{"formula": "Mg2CdZnSe4(100) surface", "sg": "I-42m, tetragonal", "case": "11.8-Å-thick slab", "xc": "WC", "remark": "doubtful: it includes the strain energy of another functional's geometry", "surface energy per unit area [J m⁻²]": 1.12}
{"formula": "Nb6Mo5Cu(001) surface", "sg": "Immm, orthorhombic", "case": "13.5-Å-thick slab", "xc": "r²SCAN", "surface energy per unit area [J m⁻²]": 2.82}
{"formula": "HfCo4As2(100) surface", "sg": "P42/mnm, tetragonal", "case": "10.4-Å-thick slab", "xc": "HSE06", "remark": "doubtful: it includes the strain energy of another functional's geometry", "surface energy per unit area [J m⁻²]": 1.33}
{"formula": "Mo2RuCu(110) surface", "sg": "P4mm, tetragonal", "case": "4.5-Å-thick slab", "xc": "HISS", "remark": "doubtful: it includes the strain energy of another functional's geometry", "surface energy per unit area [J m⁻²]": 2.18}